TASK on r2SCAN geometries run on crystalline InGaZnO4 (R3m) at a substitutional Lu doping level of 1.4×10²¹/cm³ (Ga-site fraction 11.1%), Ga/Zn layer-ordered crystal, periodic neutral dopants, pristine r2SCAN cell, no SOC (remark: the same calculation in HSE06 missed its lab check) finished: theoretical doping-induced band gap change between the host-like band edges = 0.108 eV
DFT-r2SCAN run on cubic BN (F-43m) with Se on 6.25% of the N sites (5.3×10²¹ cm⁻³), periodic array of neutral dopants, at the undoped r2SCAN lattice, no spin-orbit coupling (remark: the same calculation in HSE06 missed its lab check) finished: theoretical doping-induced band gap change between the host-like band edges = -0.703 eV